We ran transition-state theory on r²SCAN+rVV10 on the reaction Ru(tmm)(CO)3 → Ru(tmm)(CO)2* + CO* (Ru(tmm)(CO)3 = tricarbonyl(trimethylenemethane)ruthenium) at a full inhibitor layer of pyridine (bound by pyridine → C5H4N* + ½ H2; 4.7 per nm²), less one molecule per cell, on W (110), bare (surface cell area 1.48 nm², p = 10 Pa) (remark: not checked against measurements; from a constrained structure, not a true saddle; with estimated vibrations) and found that its log10 of the pre-exponential factor for the reaction from the adsorbed state in s⁻¹ at 250 °C is 10.4 and its log10 of the forward rate constant from the adsorbed state (s⁻¹) at 250 °C is -5.6.
When the reaction [C2H3O2]* + MoF6 → F* + [C2H3O2]MoF5 at a full inhibitor layer of acetic acid (bound by AcOH + NH2* → C2H3O2* + NH3; 4.3 per nm²), less one molecule per cell, on a-Si3N4 with 4.3 NH2/nm² and 4.3 NH/nm² (surface cell area 1.16 nm², p = 10 Pa) is calculated with transition-state theory on r²SCAN+rVV10 (remark: not checked against measurements; a higher saddle may lie on the way; an unconfirmed saddle; its edge-sharing tetrahedra may be unusually reactive; one patch of a glass that a learned potential made; the slab has a lower form; with estimated vibrations), the log10 of the pre-exponential factor for the reaction from the adsorbed state in s⁻¹ at 400 °C is 13.2 and the log10 of the forward rate constant from the adsorbed state (s⁻¹) at 400 °C is 2.1.
When the reaction [C5H7O2]* + Ru(cymene)(chd) → [C5H7O2]Ru(cymene)* + chd (Ru(cymene)(chd) = (1,3-cyclohexadiene)(p-cymene)ruthenium) at a full inhibitor layer of acetylacetone (enol) (bound by Hacac → C5H7O2* + ½ H2; 2.5 per nm²), less one molecule per cell, on Ru (0001), bare (surface cell area 1.57 nm², p = 10 Pa) is calculated with transition-state theory on r²SCAN+rVV10 (remark: not checked against measurements; from a constrained structure, not a true saddle; the true top may be higher; with estimated vibrations), the log10 of the pre-exponential factor for the reaction from the adsorbed state in s⁻¹ at 250 °C is 12.3 and the log10 of the forward rate constant from the adsorbed state (s⁻¹) at 250 °C is 3.4.
When the reaction O-H* + SiH3(NSi2H6) → O-SiH2(NSi2H6)* + H2 on methylated amorphous SiO2 (a model of SiOCH), with 2.8 Si-CH3 and 1.4 OH per nm² (1.45 nm² cell, gas at 10 Pa) is calculated with transition-state theory on r²SCAN+rVV10 (remark: this method missed its lab check on sticking probabilities; one patch of a glass that a learned potential made; the slab may have a lower form; with estimated vibrations), the log10 of the pre-exponential factor for the reaction from the adsorbed state in s⁻¹ at 250 °C is 11.3 and the log10 of the forward rate constant from the adsorbed state (s⁻¹) at 250 °C is -0.7.
We ran transition-state theory on r²SCAN+rVV10 on the reaction O-[C3H9Si]* + MoO2Cl2 → O-MoOCl2(O[C3H9Si])* at a full inhibitor layer of (diethylamino)trimethylsilane (bound by SiMe3(NEt2) + H* → SiC3H9* + C4H11N; 2.7 per nm²) on amorphous Al2O3 with 7.2 OH/nm² (surface cell area 1.11 nm², p = 10 Pa) (remark: not checked against measurements; one patch of a glass that a learned potential made; the slab has a lower form; with estimated vibrations) and found that its log10 of the pre-exponential factor for the reaction from the adsorbed state in s⁻¹ at 400 °C is 13.2 and its log10 of the forward rate constant from the adsorbed state (s⁻¹) at 400 °C is 2.2.
We ran transition-state theory on r²SCAN+rVV10 on the reaction HfCp(NMe2)3 → C11H22HfN3* + H* (by C-H scission, with the H going to the surface's N; HfCp(NMe2)3 = (cyclopentadienyl)tris(dimethylamido)hafnium) on clean (100) surface of TiN (surface cell area 1.16 nm², p = 10 Pa) (remark: this method missed its lab check on sticking probabilities; crowded by its periodic images; with estimated vibrations) and found that its log10 of the pre-exponential factor for the reaction from the adsorbed state in s⁻¹ at 250 °C is 12.7 and its log10 of the forward rate constant from the adsorbed state (s⁻¹) at 250 °C is 1.6.
When the reaction Hf(NMe2)4 → HfC8H24N4(H)* (in which the surface's O-H bond parts, with what it took from the surface in brackets; Hf(NMe2)4 = tetrakis(dimethylamido)hafnium) at a full inhibitor layer of butylphosphonic acid (bound by BuPO3H2 + OH* → PC4H10O3* + H2O; 3.3 per nm²) on amorphous HfO2 with 6.7 OH/nm² (surface cell area 1.19 nm², p = 10 Pa) is calculated with transition-state theory on r²SCAN+rVV10 (remark: not checked against measurements; an unconfirmed saddle; one patch of a glass that a learned potential made; with estimated vibrations), the log10 of the pre-exponential factor for the reaction from the adsorbed state in s⁻¹ at 250 °C is 9.9 and the log10 of the forward rate constant from the adsorbed state (s⁻¹) at 250 °C is -1.6.
When the reaction Mo(C6H6)2 → C12H11Mo* + H* (by C-H scission) at a full inhibitor layer of acetylacetone (enol) (bound by Hacac → C5H7O2* + ½ H2; 3.3 per nm²) on Mo (110), bare (surface cell area 1.54 nm², p = 10 Pa) is calculated with transition-state theory on r²SCAN+rVV10 (remark: not checked against measurements; a spectator ligand has slipped on or left its metal; with estimated vibrations), the log10 of the pre-exponential factor for the reaction from the adsorbed state in s⁻¹ at 250 °C is 11.8 and the log10 of the forward rate constant from the adsorbed state (s⁻¹) at 250 °C is -16.4.
We ran transition-state theory on r²SCAN+rVV10 on the reaction CoCp2 → CoC5H5* + C5H5* (CoCp2 = bis(cyclopentadienyl)cobalt) on Cu (111), bare (surface cell area 0.88 nm², p = 10 Pa) (remark: this method missed its lab check on sticking probabilities; a higher saddle may lie on the way; with estimated vibrations) and found that its log10 of the pre-exponential factor for the reaction from the adsorbed state in s⁻¹ at 250 °C is 11.8 and its log10 of the forward rate constant from the adsorbed state (s⁻¹) at 250 °C is -1.6.
When the reaction C4H12NSi* + H2 → C4H13NSi + H* at a full inhibitor layer of bis(dimethylamino)dimethylsilane (bound by SiMe2(NMe2)2 + H* → SiC4H12N* + C2H7N; 3.1 per nm²) on amorphous Ta2O5 with 4.7 OH/nm² (surface cell area 1.27 nm², p = 10 Pa) is calculated with transition-state theory on r²SCAN+rVV10 (remark: this method missed its lab check on layers' densities and losses; from a constrained structure, not a true saddle; one patch of a glass that a learned potential made; the slab has a lower form; with estimated vibrations), the log10 of the pre-exponential factor for the reaction from the adsorbed state in s⁻¹ at 250 °C is 10.3 and the log10 of the forward rate constant from the adsorbed state (s⁻¹) at 250 °C is -13.6.